Relaxed structures from a DFT study of these cases:
- a 2-atom Mg cluster on α-cristobalite SiO2(101) with 2.4 OSiMe3 and 2.4 OH per nm²
- a single Mg adatom on α-cristobalite SiO2(101) with 2.4 OSiMe3 and 2.4 OH per nm²
- a 3-atom Mg cluster on α-cristobalite SiO2(101) with 2.4 OSiMe3 and 2.4 OH per nm²
- a 4-atom Mg cluster on α-cristobalite SiO2(101) with 2.4 OSiMe3 and 2.4 OH per nm²
- a 5-atom Mg cluster on α-cristobalite SiO2(101) with 2.4 OSiMe3 and 2.4 OH per nm²
- a 6-atom Mg cluster on α-cristobalite SiO2(101) with 2.4 OSiMe3 and 2.4 OH per nm²

They can include metastable forms and reference structures, such as a clean host or a free molecule. Learned potentials proposed many of the starting structures, and made any amorphous part.

A slab (C12H48Mg4O64Si36), relaxed in PBEsol with the first 40 atoms held:
164
Lattice="12.8567 0 0 -2.0524 12.6918 0 0 0 30.6" pbc="T T F"
H 7.08 2.814 2
H 3.353 5.987 2
H -0.375 9.16 2
H 8.755 12.333 2
H 1.73 0.184 2.474
H 10.859 3.357 2.474
H 7.132 6.53 2.474
H 3.405 9.703 2.474
O 5.86 1.102 3.332
O 2.133 4.275 3.332
O 11.262 7.448 3.332
O 7.535 10.621 3.332
Si 6.589 2.542 3.355
Si 2.862 5.715 3.355
Si -0.866 8.888 3.355
Si 8.264 12.061 3.355
Si 2.254 0.294 3.843
O 9.266 0.518 3.774
Si 11.383 3.467 3.843
O 5.539 3.691 3.774
Si 7.656 6.64 3.843
O 1.812 6.864 3.774
Si 3.929 9.813 3.843
O 10.942 10.037 3.774
O 0 2.816 3.898
O 9.129 5.989 3.898
O 5.402 9.162 3.898
O 1.675 12.335 3.898
Si 5.232 0.017 4.345
O 2.383 1.84 4.29
Si 1.505 3.19 4.345
O 11.512 5.013 4.29
Si 10.634 6.363 4.345
O 7.785 8.186 4.29
Si 6.907 9.536 4.345
O 4.058 11.358 4.29
O 7.806 2.577 4.414
O 4.078 5.75 4.414
O 0.351 8.923 4.414
O 9.48 12.096 4.414
Si 9.105 1.721 4.849
Si 1.65 8.068 4.85
O 10.417 2.671 4.883
Si 5.379 4.89 4.86
O 6.688 5.846 4.882
O 2.964 9.015 4.882
Si 10.78 11.234 4.867
O -0.768 12.192 4.882
O 5.293 0.631 5.849
O 10.684 6.99 5.844
O 1.513 3.793 5.865
O 6.945 10.151 5.855
O 8.872 1.125 6.334
O 1.407 7.492 6.341
O 5.177 4.299 6.357
O 10.587 10.643 6.367
Si 4.875 0.175 7.348
O 9.665 5.037 7.262
Si 10.288 6.532 7.347
O 5.923 8.199 7.273
O 2.158 11.39 7.258
O 0.525 1.869 7.353
Si 1.15 3.363 7.392
Si 6.543 9.694 7.36
O 11.112 0.577 7.645
O 3.649 6.937 7.616
O 7.394 3.785 7.732
Si 9.607 1.153 7.776
Si 5.873 4.328 7.825
Si 2.15 7.525 7.779
O -0.089 10.102 7.794
O 3.762 1.194 7.936
O 9.161 7.529 7.948
Si -1.606 10.664 7.854
O 5.42 10.689 7.983
O 0.049 4.357 8.06
O 6.153 0.221 8.343
Si 12.552 0.876 8.337
O 2.466 3.437 8.336
Si 8.887 4.061 8.305
O 11.582 6.603 8.317
Si 5.098 7.229 8.282
Si 1.409 10.422 8.332
O 9.687 2.654 8.393
O 5.903 5.832 8.446
O 2.23 9.022 8.413
O 7.818 9.752 8.354
O -1.553 12.168 8.469
O 8.769 0.211 8.783
O 5.046 3.366 8.829
O 1.334 6.58 8.798
O 10.39 9.717 8.848
Si 3.672 2.504 8.893
Si -0.045 5.735 8.925
Si 9.031 8.832 8.915
Si 5.35 12.035 8.895
O 12.409 1.47 9.847
O 8.902 4.652 9.82
O 4.968 7.857 9.779
H 4.589 8.751 9.845
O 1.441 11.054 9.833
H 12.026 2.36 9.932
H 1.101 11.959 9.944
H 8.485 5.516 9.979
O 3.41 1.999 10.401
O 8.75 8.332 10.416
O -0.266 5.438 10.498
O 5.169 11.645 10.452
H 0.195 8.588 10.6
H 7.764 2.093 10.898
H 11.326 8.287 10.927
H 6.041 1.695 11.113
C -0.517 8.195 11.344
H 9.944 0.106 11.452
H 0.971 3.661 11.54
H 4.018 4.886 11.46
H 2.404 6.79 11.539
C 7.039 1.602 11.568
H 6.388 9.83 11.597
H 7.145 5.904 11.732
Si -0.05 6.46 11.825
Si 5.462 12.515 11.861
H 0.812 1.955 12.02
Si 3.187 2.575 11.96
H 5.321 3.813 12.033
Si 8.194 8.142 11.976
H 5.727 8.224 11.966
H 8.882 5.706 12.123
C 1.371 2.886 12.213
C 4.263 4.085 12.177
H -0.449 8.858 12.227
C 6.528 8.934 12.219
C 7.987 6.317 12.316
C 7.275 12.461 12.301
C 1.734 6.493 12.362
H 7.041 2.164 12.516
H 7.616 11.46 12.603
H 2.077 5.53 12.763
H 3.37 11.603 12.823
H 3.23 0.267 12.895
H 9.648 9.96 12.85
H 10.69 5.788 12.978
H 9.518 0.457 13.143
H 4.806 1.077 13.125
C 3.718 1.23 13.135
C 9.425 8.92 13.145
H 4.157 4.501 13.192
C 11.767 5.756 13.202
H 1.836 7.247 13.167
H 10.379 8.374 13.19
C 4.415 11.684 13.166
H 1.175 3.195 13.253
H 6.422 9.225 13.278
H 12.044 4.706 13.387
H 7.723 6.19 13.382
H 4.789 10.668 13.362
H -0.916 6.324 14.134
H 4.423 12.244 14.115
H 3.423 1.489 14.165
H 9.004 8.944 14.164
Mg 1.403 10.06 14.864
Mg -1.248 11.546 14.934
Mg -0.856 9.097 16.701
Mg 0.644 11.666 17.327

A slab (C12H48Mg4O64Si36), relaxed in rev-vdW-DF2 with the first 40 atoms held:
164
Lattice="12.8567 0 0 -2.0524 12.6918 0 0 0 30.6" pbc="T T F"
H 7.08 2.814 2
H 3.353 5.987 2
H -0.375 9.16 2
H 8.755 12.333 2
H 1.73 0.184 2.474
H 10.859 3.357 2.474
H 7.132 6.53 2.474
H 3.405 9.703 2.474
O 5.86 1.102 3.332
O 2.133 4.275 3.332
O 11.262 7.448 3.332
O 7.535 10.621 3.332
Si 6.589 2.542 3.355
Si 2.862 5.715 3.355
Si -0.866 8.888 3.355
Si 8.264 12.061 3.355
Si 2.254 0.294 3.843
O 9.266 0.518 3.774
Si 11.383 3.467 3.843
O 5.539 3.691 3.774
Si 7.656 6.64 3.843
O 1.812 6.864 3.774
Si 3.929 9.813 3.843
O 10.942 10.037 3.774
O 0 2.816 3.898
O 9.129 5.989 3.898
O 5.402 9.162 3.898
O 1.675 12.335 3.898
Si 5.232 0.017 4.345
O 2.383 1.84 4.29
Si 1.505 3.19 4.345
O 11.512 5.013 4.29
Si 10.634 6.363 4.345
O 7.785 8.186 4.29
Si 6.907 9.536 4.345
O 4.058 11.358 4.29
O 7.806 2.577 4.414
O 4.078 5.75 4.414
O 0.351 8.923 4.414
O 9.48 12.096 4.414
Si 9.105 1.719 4.852
O 10.419 2.672 4.893
Si 5.378 4.888 4.865
O 6.689 5.846 4.892
Si 1.648 8.065 4.858
O 2.965 9.015 4.893
Si 10.779 11.23 4.876
O -0.766 12.191 4.892
O 10.682 7.013 5.837
O 5.28 0.636 5.85
O 1.521 3.804 5.864
O 6.93 10.161 5.857
O 8.868 1.106 6.331
O 1.405 7.472 6.347
O 5.175 4.277 6.357
O 10.584 10.624 6.374
O 9.611 5.065 7.224
Si 4.827 0.196 7.346
O 0.492 1.88 7.337
Si 10.241 6.563 7.333
O 5.856 8.226 7.275
O 2.108 11.405 7.273
Si 1.116 3.38 7.384
Si 6.486 9.723 7.36
O 11.104 0.53 7.662
O 3.627 6.878 7.665
Si 9.608 1.145 7.772
O 7.387 3.73 7.758
Si 5.873 4.31 7.827
Si 2.135 7.503 7.796
O -0.109 10.047 7.84
O 3.701 1.229 7.895
O 9.105 7.573 7.905
Si -1.62 10.647 7.871
O -0.008 4.384 8.005
O 5.362 10.736 7.964
Si 12.553 0.865 8.333
Si 8.894 4.055 8.284
O 11.517 6.626 8.333
Si 5.091 7.209 8.292
O 6.094 0.266 8.359
O 9.732 2.664 8.352
O 2.406 3.463 8.372
O 5.944 5.831 8.417
O 2.251 9.015 8.402
O 7.746 9.782 8.381
Si 1.399 10.403 8.351
O -1.523 12.168 8.455
O 8.73 0.245 8.785
O 5.007 3.379 8.831
O 1.276 6.594 8.818
Si 3.628 2.516 8.888
Si -0.104 5.738 8.912
Si 8.967 8.849 8.915
O 10.329 9.741 8.869
Si 5.302 12.076 8.894
O 12.418 1.462 9.848
O 8.942 4.66 9.799
O 4.99 7.813 9.806
H 4.544 8.671 9.915
O 1.445 11.021 9.863
H 12.001 2.334 9.952
H 8.475 5.495 9.969
H 1.077 11.909 10.011
O 3.389 1.987 10.399
O 8.675 8.303 10.402
O -0.332 5.391 10.476
O 5.134 11.711 10.461
H 0.007 8.524 10.58
H 7.863 2.19 10.757
H 11.142 8.201 10.883
H 6.135 1.833 10.979
H 3.811 5.027 11.131
H 9.994 0.182 11.305
C -0.711 8.134 11.318
C 7.128 1.741 11.443
H 6.834 5.958 11.431
H 6.289 9.838 11.402
H 0.887 3.586 11.481
H 5.225 4.087 11.662
H 2.229 6.814 11.663
Si -0.225 6.404 11.825
Si 5.515 12.65 11.813
Si 3.192 2.714 11.906
C 4.172 4.312 11.888
Si 8.014 8.091 11.925
H 0.872 1.924 12.111
H 8.449 5.593 12.12
C 1.361 2.907 12.203
C 7.593 6.282 12.164
H 5.566 8.404 12.159
H -0.672 8.811 12.188
C 6.441 9.07 12.171
C 7.351 12.563 12.18
H 7.135 2.347 12.364
C 1.531 6.511 12.46
H 7.685 11.561 12.481
H 10.481 5.56 12.769
H 4.137 4.816 12.866
H 1.891 5.572 12.9
H 3.437 11.852 12.885
H 9.644 0.565 13.003
H 9.582 9.71 12.975
H 3.491 0.542 13.085
C 11.523 5.625 13.115
H 4.97 1.529 13.207
C 3.874 1.567 13.211
H 1.169 3.288 13.219
H 7.133 6.171 13.162
H 1.566 7.284 13.249
H 10.166 8.053 13.233
C 9.264 8.676 13.189
H 6.479 9.57 13.151
C 4.488 11.93 13.201
H 11.867 4.602 13.332
H 4.835 10.922 13.464
H 11.54 6.195 14.057
H 4.524 12.553 14.108
H 3.551 1.911 14.207
H 8.801 8.674 14.189
Mg 1.168 10.236 14.589
Mg -1.458 11.888 14.594
Mg -1.148 9.453 16.514
Mg 0.499 12.04 17.016

A slab (C12H48Mg5O64Si36), relaxed in r2SCAN+rVV10 with the first 40 atoms held:
165
Lattice="12.8567 0 0 -2.0524 12.6918 0 0 0 30.6" pbc="T T F"
H 7.08 2.814 2
H 3.353 5.987 2
H -0.375 9.16 2
H 8.755 12.333 2
H 1.73 0.184 2.474
H 10.859 3.357 2.474
H 7.132 6.53 2.474
H 3.405 9.703 2.474
O 5.86 1.102 3.332
O 2.133 4.275 3.332
O 11.262 7.448 3.332
O 7.535 10.621 3.332
Si 6.589 2.542 3.355
Si 2.862 5.715 3.355
Si -0.866 8.888 3.355
Si 8.264 12.061 3.355
Si 2.254 0.294 3.843
O 9.266 0.518 3.774
Si 11.383 3.467 3.843
O 5.539 3.691 3.774
Si 7.656 6.64 3.843
O 1.812 6.864 3.774
Si 3.929 9.813 3.843
O 10.942 10.037 3.774
O 0 2.816 3.898
O 9.129 5.989 3.898
O 5.402 9.162 3.898
O 1.675 12.335 3.898
Si 5.232 0.017 4.345
O 2.383 1.84 4.29
Si 1.505 3.19 4.345
O 11.512 5.013 4.29
Si 10.634 6.363 4.345
O 7.785 8.186 4.29
Si 6.907 9.536 4.345
O 4.058 11.358 4.29
O 7.806 2.577 4.414
O 4.078 5.75 4.414
O 0.351 8.923 4.414
O 9.48 12.096 4.414
Si 9.105 1.725 4.831
Si 5.377 4.892 4.845
Si 1.649 8.065 4.842
O 10.412 2.671 4.866
O 6.681 5.846 4.866
O 2.953 9.019 4.869
Si 10.776 11.236 4.853
O -0.771 12.185 4.867
O 5.274 0.64 5.835
O 1.563 3.805 5.841
O 10.691 7.004 5.831
O 6.896 10.143 5.854
O 8.883 1.125 6.304
O 5.179 4.281 6.325
O 1.443 7.465 6.325
O 10.57 10.647 6.345
O 9.586 5.074 7.169
Si 4.856 0.211 7.33
O 0.541 1.864 7.265
Si 1.152 3.359 7.338
Si 10.245 6.546 7.316
O 5.839 8.251 7.316
O 2.143 11.42 7.258
Si 6.491 9.728 7.368
O 11.123 0.596 7.613
Si 9.627 1.183 7.73
O 7.382 3.743 7.719
O 3.624 6.916 7.74
Si 5.876 4.319 7.782
Si 2.122 7.486 7.789
O -0.123 10.117 7.76
Si -1.644 10.676 7.829
O 3.737 1.217 7.907
O 0.024 4.362 7.909
O 9.146 7.57 7.903
O 5.415 10.756 8.009
Si 8.88 4.074 8.229
Si 1.38 10.402 8.242
O 6.133 0.266 8.305
Si 12.57 0.898 8.269
O 9.723 2.696 8.297
O 2.422 3.432 8.332
O 5.951 5.834 8.344
O 11.513 6.547 8.314
Si 5.105 7.215 8.325
O 7.792 9.773 8.318
O 2.179 9.011 8.36
O -1.557 12.182 8.417
O 8.765 0.271 8.726
O 5.012 3.39 8.774
O 1.244 6.575 8.777
O 10.356 9.739 8.818
Si 3.652 2.523 8.865
Si -0.097 5.67 8.856
Si 8.996 8.855 8.882
Si 5.343 12.121 8.88
O 8.933 4.708 9.719
O 12.465 1.532 9.755
O 5.105 7.747 9.848
O 1.411 11.017 9.789
H 12.116 2.423 9.859
H 8.334 5.428 9.942
H 1.017 11.893 9.925
H 4.433 8.362 10.19
O 3.424 2.02 10.373
O -0.291 5.191 10.375
O 8.703 8.366 10.373
H 7.953 2.334 10.49
O 5.161 11.888 10.462
H -0.173 8.146 10.667
H 6.271 2.025 10.926
H 3.171 5.108 10.861
H 10.946 7.902 10.867
H 10.125 0.575 11.025
H 6.662 6.131 11.031
H 6.278 9.844 11.156
C 7.303 1.944 11.275
H 4.799 4.547 11.265
C -0.945 7.776 11.353
Mg 2.35 9.978 11.48
H 0.742 3.243 11.587
C 3.759 4.558 11.602
Si 7.768 0.189 11.704
Si 3.17 2.806 11.832
Si -0.543 6.018 11.81
Si 7.941 8.108 11.83
C 9.623 0.086 11.861
C 7.299 6.359 11.889
H 7.939 11.752 11.914
H 10.115 4.924 12.022
H 8.084 5.607 11.986
H 1.06 1.582 12.079
H 7.421 2.604 12.139
C 6.547 9.311 12.067
C 1.365 2.621 12.231
H -0.922 8.418 12.238
H 1.791 6.628 12.358
H 5.646 8.796 12.413
H 3.722 5.122 12.536
C 10.984 5.047 12.671
H 9.939 0.596 12.777
H 6.66 6.262 12.773
H 6.817 10.049 12.824
H 11.37 4.048 12.893
C 0.985 6.088 12.86
H 5.235 2.08 13.024
H 9.633 9.362 13.133
H 3.928 0.9 13.213
C 4.16 1.968 13.158
H 1.355 5.114 13.174
C 9.16 8.38 13.208
H 3.799 12.395 13.206
H 1.157 2.879 13.272
H 9.948 7.631 13.252
C 4.885 12.315 13.266
H 5.126 11.276 13.496
H 10.666 5.494 13.614
Mg -0.131 11.139 13.71
H 0.731 6.656 13.762
H 7.261 0.238 14.11
H 3.895 2.395 14.129
H 8.621 8.353 14.16
Mg 2.171 9.573 14.565
Mg -0.529 9.316 16.106
Mg 1.094 11.824 16.418

A slab (C12H48Mg5O64Si36), relaxed in r2SCAN+rVV10 with the first 40 atoms held:
165
Lattice="12.8567 0 0 -2.0524 12.6918 0 0 0 30.6" pbc="T T F"
H 7.08 2.814 2
H 3.353 5.987 2
H -0.375 9.16 2
H 8.755 12.333 2
H 1.73 0.184 2.474
H 10.859 3.357 2.474
H 7.132 6.53 2.474
H 3.405 9.703 2.474
O 5.86 1.102 3.332
O 2.133 4.275 3.332
O 11.262 7.448 3.332
O 7.535 10.621 3.332
Si 6.589 2.542 3.355
Si 2.862 5.715 3.355
Si -0.866 8.888 3.355
Si 8.264 12.061 3.355
Si 2.254 0.294 3.843
O 9.266 0.518 3.774
Si 11.383 3.467 3.843
O 5.539 3.691 3.774
Si 7.656 6.64 3.843
O 1.812 6.864 3.774
Si 3.929 9.813 3.843
O 10.942 10.037 3.774
O 0 2.816 3.898
O 9.129 5.989 3.898
O 5.402 9.162 3.898
O 1.675 12.335 3.898
Si 5.232 0.017 4.345
O 2.383 1.84 4.29
Si 1.505 3.19 4.345
O 11.512 5.013 4.29
Si 10.634 6.363 4.345
O 7.785 8.186 4.29
Si 6.907 9.536 4.345
O 4.058 11.358 4.29
O 7.806 2.577 4.414
O 4.078 5.75 4.414
O 0.351 8.923 4.414
O 9.48 12.096 4.414
Si 9.103 1.722 4.835
Si 5.377 4.892 4.846
Si 1.649 8.069 4.84
O 10.411 2.671 4.867
O 6.682 5.845 4.866
O 2.957 9.016 4.866
Si 10.778 11.235 4.856
O -0.774 12.191 4.866
O 5.28 0.637 5.835
O 10.677 7.003 5.827
O 6.938 10.155 5.844
O 1.516 3.796 5.853
O 8.88 1.119 6.31
O 5.183 4.295 6.332
O 1.432 7.484 6.325
O 10.59 10.642 6.348
O 9.631 5.066 7.224
O 2.124 11.413 7.243
Si 4.843 0.192 7.321
O 0.497 1.892 7.334
Si 10.258 6.555 7.319
O 5.883 8.229 7.258
Si 6.513 9.714 7.339
Si 1.13 3.378 7.368
O 11.101 0.572 7.644
Si 9.604 1.157 7.748
O 7.39 3.773 7.716
O 3.642 6.936 7.665
Si 5.878 4.328 7.791
Si 2.146 7.528 7.771
O -0.105 10.099 7.789
Si -1.616 10.665 7.832
O 3.739 1.225 7.884
O 9.142 7.564 7.901
O 5.402 10.726 7.938
O 0.032 4.387 8
O 6.12 0.243 8.304
Si 12.548 0.876 8.304
O 9.697 2.667 8.325
O 2.432 3.445 8.321
Si 8.887 4.064 8.256
O 11.548 6.613 8.283
Si 5.111 7.228 8.27
O 7.779 9.762 8.334
Si 1.395 10.424 8.305
O 5.927 5.838 8.38
O 2.22 9.034 8.366
O -1.552 12.177 8.416
O 8.734 0.24 8.74
Si 3.656 2.524 8.843
O 5.022 3.387 8.778
O 1.293 6.602 8.768
O 10.351 9.743 8.812
Si 5.32 12.066 8.845
Si -0.076 5.75 8.873
Si 9.001 8.853 8.876
O 12.418 1.464 9.814
O 8.918 4.659 9.763
O 5.053 7.828 9.776
O 1.435 11.053 9.8
H 12.049 2.346 9.92
H 8.435 5.47 9.947
H 4.657 8.695 9.909
H 1.08 11.937 9.938
O 3.42 2.016 10.349
O -0.307 5.425 10.429
O 8.719 8.343 10.366
O 5.13 11.693 10.396
H 0.019 8.523 10.486
H 7.693 2.141 10.661
H 11.175 8.217 10.848
H 5.994 1.753 10.939
H 3.919 5.002 11.146
C -0.672 8.151 11.249
H 9.881 0.312 11.286
H 6.384 9.866 11.337
C 6.994 1.69 11.37
H 0.993 3.715 11.368
H 6.846 6.029 11.351
H 2.255 6.821 11.554
H 5.286 4.033 11.698
Si 3.221 2.715 11.849
Si -0.18 6.433 11.762
Si 5.429 12.624 11.752
H 0.881 2.043 11.898
C 4.239 4.274 11.895
Si 8.071 8.111 11.874
H 8.438 5.618 12.037
C 1.399 2.991 12.075
C 7.606 6.321 12.083
H -0.6 8.838 12.098
C 6.535 9.131 12.127
C 7.256 12.628 12.138
H 5.651 8.493 12.16
H 7.017 2.304 12.275
C 1.578 6.532 12.362
H 7.644 11.646 12.411
H 10.55 5.598 12.726
H 1.94 5.601 12.796
H 3.377 11.784 12.821
H 4.184 4.761 12.871
H 3.364 0.517 12.973
H 9.485 0.612 12.982
H 9.663 9.656 12.96
H 4.884 1.4 13.146
C 3.801 1.507 13.133
H 1.165 3.323 13.089
C 11.588 5.662 13.057
H 7.142 6.205 13.067
H 1.64 7.307 13.133
H 10.221 7.995 13.147
C 9.335 8.627 13.137
H 6.603 9.666 13.076
C 4.424 11.868 13.118
H 11.927 4.644 13.265
H 4.779 10.864 13.351
Mg 12.552 0.171 13.847
H 11.614 6.219 13.997
H 4.469 12.462 14.033
H 3.485 1.84 14.125
H 8.888 8.594 14.134
Mg -0.356 10.644 15.141
Mg 10.862 1.981 15.908
Mg 9.6 11.546 16.367
Mg 0.992 0.842 16.457

A slab (C12H48Mg5O64Si36), relaxed in r2SCAN+rVV10 with the first 40 atoms held:
165
Lattice="12.8567 0 0 -2.0524 12.6918 0 0 0 30.6" pbc="T T F"
H 7.08 2.814 2
H 3.353 5.987 2
H -0.375 9.16 2
H 8.755 12.333 2
H 1.73 0.184 2.474
H 10.859 3.357 2.474
H 7.132 6.53 2.474
H 3.405 9.703 2.474
O 5.86 1.102 3.332
O 2.133 4.275 3.332
O 11.262 7.448 3.332
O 7.535 10.621 3.332
Si 6.589 2.542 3.355
Si 2.862 5.715 3.355
Si -0.866 8.888 3.355
Si 8.264 12.061 3.355
Si 2.254 0.294 3.843
O 9.266 0.518 3.774
Si 11.383 3.467 3.843
O 5.539 3.691 3.774
Si 7.656 6.64 3.843
O 1.812 6.864 3.774
Si 3.929 9.813 3.843
O 10.942 10.037 3.774
O 0 2.816 3.898
O 9.129 5.989 3.898
O 5.402 9.162 3.898
O 1.675 12.335 3.898
Si 5.232 0.017 4.345
O 2.383 1.84 4.29
Si 1.505 3.19 4.345
O 11.512 5.013 4.29
Si 10.634 6.363 4.345
O 7.785 8.186 4.29
Si 6.907 9.536 4.345
O 4.058 11.358 4.29
O 7.806 2.577 4.414
O 4.078 5.75 4.414
O 0.351 8.923 4.414
O 9.48 12.096 4.414
Si 9.104 1.722 4.837
Si 5.377 4.893 4.846
Si 1.648 8.067 4.838
O 10.412 2.671 4.868
O 6.682 5.846 4.866
O 2.955 9.017 4.866
Si 10.78 11.233 4.851
O -0.778 12.198 4.869
O 5.25 0.636 5.838
O 10.676 7.007 5.827
O 6.945 10.17 5.836
O 1.508 3.802 5.851
O 8.901 1.123 6.317
O 5.191 4.296 6.332
O 1.432 7.458 6.311
O 10.613 10.613 6.336
O 5.866 8.257 7.237
Si 4.827 0.231 7.347
O 9.656 5.084 7.255
Si 10.267 6.58 7.328
Si 6.504 9.738 7.329
O 2.098 11.457 7.303
O 0.503 1.948 7.401
Si 1.147 3.435 7.383
O 3.656 6.896 7.632
O 11.113 0.6 7.692
O 7.409 3.786 7.703
Si 2.175 7.526 7.741
Si 9.603 1.175 7.765
Si 5.9 4.351 7.785
O -0.089 10.064 7.84
Si -1.596 10.638 7.819
O 3.75 1.287 7.918
O 9.143 7.585 7.903
O 5.397 10.759 7.913
O 0.048 4.442 8.008
Si 5.115 7.235 8.243
O 6.134 0.287 8.292
Si 12.58 0.865 8.291
O 9.704 2.682 8.341
O 2.459 3.516 8.313
Si 8.894 4.08 8.272
O 11.559 6.662 8.287
O 2.301 9.046 8.273
O 7.768 9.782 8.326
Si 1.421 10.406 8.336
O 5.969 5.868 8.351
O -1.516 12.173 8.353
O 8.741 0.249 8.752
O 5.046 3.435 8.792
O 1.307 6.655 8.775
O 10.337 9.768 8.809
Si 5.313 12.087 8.838
Si 3.669 2.591 8.87
Si -0.063 5.805 8.883
Si 8.986 8.873 8.878
O 5.031 7.834 9.748
O 8.905 4.659 9.783
O 12.521 1.316 9.888
H 4.629 8.698 9.88
O 1.508 10.956 9.851
H 8.415 5.462 9.985
H 12.163 2.189 10.102
H 0.738 11.338 10.304
O 3.403 2.168 10.394
O -0.285 5.49 10.444
O 8.696 8.378 10.367
H -0.101 8.581 10.377
O 5.109 11.69 10.378
H 7.649 2.085 10.59
H 5.936 1.781 10.891
H 11.095 8.225 10.851
H 3.965 5.197 11.024
C -0.729 8.215 11.194
C 6.935 1.691 11.319
H 9.776 0.272 11.421
H 1.01 3.814 11.434
H 6.929 6.041 11.421
H 2.254 7.053 11.413
H 6.34 9.886 11.36
H 5.358 4.236 11.525
Mg -1.632 12.498 11.456
Si -0.142 6.542 11.746
C 4.327 4.494 11.778
Si 5.31 12.621 11.753
Si 3.309 2.938 11.871
Si 8.072 8.175 11.894
H -0.642 8.943 12.006
H 8.553 5.706 12.074
C 7.69 6.37 12.136
H 5.63 8.449 12.09
C 6.487 9.123 12.124
H 6.992 2.338 12.198
C 1.51 3.248 12.22
H 0.994 2.289 12.346
C 1.634 6.757 12.263
C 7.107 12.622 12.258
H 7.484 11.654 12.586
H 4.339 5.016 12.738
H 2.075 5.872 12.715
H 3.171 11.828 12.653
H 10.648 5.704 12.81
H 9.64 9.799 12.908
H 1.681 7.566 12.999
C 4.197 11.856 13.025
H 9.304 0.639 13.079
H 3.512 0.807 13.072
C 11.694 5.794 13.106
H 7.251 6.238 13.13
C 9.324 8.774 13.128
H 6.491 9.617 13.098
H 5.026 1.708 13.204
C 3.942 1.805 13.193
H 1.385 3.782 13.165
H 10.219 8.155 13.169
H 4.506 10.828 13.222
H 12.056 4.792 13.348
H 11.737 6.394 14.019
H 4.201 12.399 13.972
H 8.879 8.783 14.127
H 3.622 2.168 14.174
Mg -0.4 11.305 14.253
Mg 12.273 0.416 14.637
Mg 10.538 10.86 16.704
Mg 1.621 0.498 16.789
